[ωB97X-D3(BJ)] gaseous Ge(dmamp)2, name: bis(1-dimethylamino-2-methyl-2-propoxo)germanium: maximum bond angle θ(N-Ge-O) = 88 degrees, oxygen–germanium–oxygen angle = 99 degrees